When an intermediate of the gas-phase ligand exchange Rh(CH2CHCHCH2)Cp + Al(CH3)3 → Rh(CH2CHCHCH2)(CH3) + Al(CH3)2Cp (singlet, with both the old and the new bonds) is calculated with PW6B95-D3(BJ)//ωB97X-D3(BJ) (remark: not checked against measurements), the relative enthalpy ΔH at 298 K (isolated reactants taken as zero) is 25.2 kJ mol⁻¹.
When a Re atom occupying a Ga lattice site in hexagonal gallium(III) nitride (net spin 1 μB at charge +1 and 0 μB at charge 0) is calculated with HISS (remark: such barriers missed their lab check, and real ones can be far lower), the classical electron-capture energy barrier from the crossing of the configuration-coordinate curves, initial charge +1 is 0.04 eV and the Marcus barrier for conduction-band electron capture by the +1 charge state is 0.04 eV.
We ran PBEsol on the Σ3 (55-4)/(-1-18)[1-10] asymmetric tilt grain boundary in bcc W (remark: the same calculation in r2SCAN missed its lab check) and found that its γ_GB is 1.450 J/m2.
When the reaction Ru(tmm)(CO)3 → Ru(tmm)(CO)2* + CO* (Ru(tmm)(CO)3 = tricarbonyl(trimethylenemethane)ruthenium) at a full inhibitor layer of acetic acid (bound by AcOH → C2H3O2* + ½ H2; 7.6 per nm²), less one molecule per cell, on bare Ru(0001) (1.57 nm² cell) is calculated with r2SCAN+rVV10 (remark: not checked against measurements; from a constrained structure, not a true saddle; the inhibitors move aside, over an unknown barrier), the transition-state energy relative to the separated reactants is 2.19 eV, the reaction barrier from the adsorbed state is 2.66 eV and the increase in TS energy caused by the inhibitor, relative to the uninhibited surface, each at its best site is 6.13 eV.
When the TS of the ligand exchange MoOF4(g) + SiH2Cl2(g) → MoH(O)F3(g) + SiHCl2F(g) (singlet path) is calculated with ωB97X-D3(BJ), the forming Si–F bond length is 2.03 Å and the Mayer bond order (MBO) of the Si–F bond being formed is 0.37.
When amorphous Mo65O35 (melt-quenched, atoms at rest) is calculated with PBEsol + Kubo-Greenwood (remark: the same calculation in r2SCAN missed its lab check on glasses; a learned potential made the glass), the residual electrical resistivity is 208 micro-ohm cm.
We ran r2SCAN+rVV10 on HCl-adsorbed a-InGaZnO4 (12.0 HCl/nm², initially bare surface) (1.16 nm² cell) (remark: a rebuilt layer, which a real surface needn't reach; from a provisional projection; one patch of a glass that a learned potential made) and found that its mean ICOHP of the intact back bonds to Ga, In, Zn before the modification (surface O bonded to 1 H of the added atoms) is -5.52 eV and its mean ICOHP of the intact back bonds to Ga, In, Zn after the modification (surface O bonded to 1 H of the added atoms) is -4.76 eV.
When MoO2(acac)/Mo(111) (acac: acetylacetonate) is calculated with r2SCAN+rVV10//rev-vdW-DF2 (remark: the same calculation in rev-vdW-DF2 missed its lab check), the formation energy referenced to solid Mo and gas-phase CH4, H2O and H2 is -0.05 eV.
When the gas-phase silylation Ti(N(CH3)2)2Cl2 + SiH4 → Ti(N(CH3)2)2(SiH3)Cl + HCl is calculated with ωB97M-V//ωB97X-D3(BJ) (remark: not checked against measurements), the ΔH‡ (298 K, singlet path, vs. separated reactants) is 194.4 kJ mol⁻¹.
When antipolar orthorhombic (Pbca) HfO2 with Lu on 3.12% of the cation sites and Ta on 3.12% of the cation sites (stress-free, one quasi-random Hf30LuTaO64 cell) is calculated with r2SCAN+rVV10, the CN_eff(Lu) is 6.9, the average bond length l_av of Lu is 2.228 Å, the CN_eff(Hf) is 6.8, the average bond length l_av of Hf is 2.134 Å, the CN_eff(Ta) is 6.7 and the average bond length l_av of Ta is 2.050 Å.
When gaseous RuO2(SiH3O)2 is calculated with ωB97M-V//ωB97X-D3(BJ), the multiplicity of the electronic ground state is 1.
When a Fe atom occupying a Si lattice site in β-silicon nitride (charge -2, 4 unpaired electrons, no free-carrier scattering, averaged over directions) is calculated with r2SCAN + T-matrix and Boltzmann transport (remark: this method missed its lab check on dopants that give free carriers; the defect's scattering is probably a little low; leaves out scattering by the defect's spin or reorientation; may not be converged in the phonon mesh; this method makes the pure crystal's conductivity far too high), the κ_L at 300 K with 1 × 10¹⁷ defects/cm³ is 204 W/(m K), the phononic thermal conductivity at 300 K with 1 × 10¹⁸ defects per cubic centimeter is 194 W/(m K), the lattice thermal conductivity (LTC) with 1 × 10^19 defects/cm^3 at T = 300 K is 146 W/(m K) and the k_ph (300 K, defect conc. 1e20 cm⁻³) is 66.7 W/(m K).
When the P interstitial in sellaite (magnesium fluoride) is calculated with HSE06, the nearest-neighbour distance d_NN of P (neighbour: Mg), charge -3 is 2.36 Å.
When Ti6O in P-31m (r2SCAN structure) is calculated with HSE06 + Boltzmann transport with a constant mean free path (remark: not checked against measurements), the three-axis average of the transverse orbital MR at a field-mean free path product of 100 T nm is 1.4 %, the three-axis average of the transverse orbital MR at a field-mean free path product of 1000 T nm is 24 %, the ordinary (orbital) longitudinal magnetoresistance averaged over three axes at a field–mean-free-path product of 100 T nm is 0.88 % and the ordinary (orbital) longitudinal magnetoresistance averaged over three axes at a field–mean-free-path product of 1000 T nm is 11 %.
When a free-standing (010) slab of polar orthorhombic (Pca21) HfO2 with 6 cation layers (polar axis c, with 2 × (O replaced by NH) on each face per 26 Å² cell) is calculated with one-shot HSE06 on r2SCAN+rVV10 orbitals and geometries (remark: not checked against measurements), the specific surface energy (mean of both faces, relative to the crystal and free NH3 and H2O at 0 K) is 2.95 J/m2, the relative energy ΔE with the bulk m-phase (P21/c) and isolated NH3 and H2O at 0 K as reference states is 879.6 meV per cation, the energy of the parent bulk crystal relative to the bulk monoclinic (P21/c) phase is 71.9 meV per cation and the E_sub per O replaced by NH (referenced to the clean slab, NH3 consumed, H2O formed, negative if favored) is 0.835 eV.
We ran harmonic transition-state theory on RPBE//rev-vdW-DF2 on the reaction of surface-bound Si2H6 with one iodine adatom to yield SiH3SiH2 and HI, both adsorbed, on the Si-terminated (210) face of TiSi (b axis shortest, a axis longest) (remark: the barrier may be far too high, as the path may not begin at the reactant's lowest pose; only an estimate, as no saddle converged) and found that its log10 k_b (s⁻¹ per site, unit coverages) at 300 °C is 3.1.
When the gas-phase ion-pair formation e⁻ + InMe2(NHMe) → InMe2⁻ + NHMe⁺ (rearranged) + e⁻ is calculated with CCSD(T)//ωB97X-D3(BJ) (remark: not checked against measurements), the thermochemical threshold E_th(0 K) is 7.66 eV.
We ran RPBE on tetragonal-phase MoSi2(110) / TiN(111) (N-terminated) coincidence interface containing interstitial C (one solute atom per 0.71 nm², matched at 4:9 surface cells, rotated by 0.1°, TiN strained by 0.9% and 0.6%) (remark: the same calculation in r2SCAN missed its lab check; an idealized interface, with no sites tried inside the TiN; the fracture surfaces are metastable) and found that its Rice-Wang change in work of separation per solute atom, solute on the TiN fracture surface (negative if embrittling) is -0.31 eV.
We ran r2SCAN+rVV10 on an F atom (bonded to 2 Al of the surface) of reacted CF2 (split into CF (on Al and Ni) and F (on Al)) on bare, unpassivated (110) NiAl (coverage 1.08 per nm²) (remark: other products may be lower) and found that its shortest F–Al bond length to the surface is 1.89 Å, its maximum bond length r_max(F–Al_surf) is 1.90 Å and its height above the topmost non-hydrogen atom of the adsorbate-free surface is 1.4 Å.
We ran r2SCAN on the complex of an interstitial O atom and a substitutional P_Al defect in aluminum (Al) in Fm-3m (108-site supercell, 3.18 Å apart, sharing 2 host neighbours, O beside 4 Al) and found that its relaxation volume difference ΔΩ_rel (pair minus sum of isolated defects) is 1.2 Å3, its greatest distance moved by a host atom is 0.17 Å, its q_Bader(O) is -1.85 e, its minimum O-Al distance is 1.86 Å, its q_Bader(P) is -1.96 e and its minimum P-Al distance is 2.57 Å.
When thermal atomic layer deposition of PtSi from sequential Pt(CH3)2(CO)2 and SiH3CH3 pulses on the silicon-terminated PtSi(011) surface (lattice parameters b < a < c) (doses: 10 Pa for 2 s then 100 Pa for 10 s, with 5 s purges) is calculated with a mean-field microkinetic model on RPBE//rev-vdW-DF2 (worse than guessing on published processes) (remark: this model missed its lab check; growth from the precursor alone may be false; the model has no sink for the precursor's carbon, so any that stays limits growth; saturation is unsure, as dense layers rebuild the surface; no growth of PtSi, with solid SiC favoured; that may be false, as this functional puts deposition too far uphill), the net Pt GPC at 100 °C is 0.00 atoms/nm² and the net Si GPC at 100 °C is 0.00 atoms/nm².
We ran PBE0-D3(BJ) on the gas-phase reaction WBr4 + SiH4 → WHBr3 + SiH3Br (remark: not checked against measurements; oxidative addition wasn't searched) and found that its ΔH‡ (298 K), one step, relative to separated reactants is 61.0 kJ mol⁻¹ and its single-step activation entropy from isolated reactants at T = 298 K, p = 1 bar is -135 J/(mol K).
We ran HSE06 on Cl-for-Te substitution in a freestanding 2H-phase WTe2 monolayer (remark: depends on the cell's size; a lower bound, as the guest's own compounds aren't counted; not checked against measurements) and found that its neutral dopant formation energy in W-rich conditions with Cl2(g) as the Cl reference is 0.50 eV and its neutral dopant formation energy in Te-rich conditions with Cl2(g) as the Cl reference is 0.70 eV.
We ran HSE06 on r2SCAN geometries on a Ga atom (bonded to 4 O; 3.53 Å from the defect) at interstitial H (charge +1; as a hydroxyl; nearest metals In at 2.5 Å, In at 2.7 Å, Ga at 3.0 Å, In at 3.2 Å and In at 3.3 Å) in amorphous indium gallium zinc oxide with an atomic ratio of In:Ga:Zn = 1:4:1 (remark: such values missed their lab check; a learned potential made the glass) and found that its ⁷¹Ga quadrupole coupling constant (C_Q) is 28.1 MHz.